DFT results

With r2SCAN meta-GGA, we obtain for tetragonal Al1 In4 Zr5 (space group P4/mmm, #123) an interband ε2 (0.5 eV) of 49, an interband ε2 (0.75 eV) of 16, an interband ε2 (1 eV) of 20, an interband ε2 (1.25 eV) of 21, an interband ε2 (1.5 eV) of 19 and an interband ε2 (2 eV) of 16. With r2SCAN shifted to the HSE06 gap, we obtain for monoclinic Ce1 O5 Se1 (space group C2/c, #15) a refractive index at long wavelengths of 1.80, an electronic permittivity of 3.24, a refractive index at 589 nm of 1.84, a birefringence at long wavelengths of 0.261, a birefringence at 589 nm of 0.290 and a Abbe number of 27.